Computed values

NdMg7 (space group P4/mmm) by PBE -> formation energy -0.05 eV per atom
PaPt2Sn2 (space group P21/m), no spin by r2SCAN -> formation energy -0.63 eV per atom
CrIrSi (space group Pnma) by r2SCAN -> formation energy -0.64 eV per atom
Li7BiS2 (space group I41md) by PBE -> formation energy -0.98 eV per atom
AlMoSCl4 (space group C2/c) by r2SCAN+U+rVV10 -> formation energy -1.18 eV per atom
LiLa5S8 (space group I-4) by r2SCAN -> formation energy -2.39 eV per atom
NaTiH4 (space group P4/nbm) by r2SCAN -> formation energy -0.21 eV per atom
Mn2Au5 (space group C2/m) by r2SCAN -> formation energy -0.26 eV per atom
Nb2CAs MAX phase (space group P6_3/mmc) by PBE -> formation energy -0.67 eV per atom
Ca3ReN3 (space group P6_3/m) by r2SCAN -> formation energy -0.93 eV per atom
Ba3CoH5 (space group I4/mcm) by r2SCAN -> formation energy -0.31 eV per atom
CsCaAs (space group P4/nmm) by r2SCAN -> formation energy -1.06 eV per atom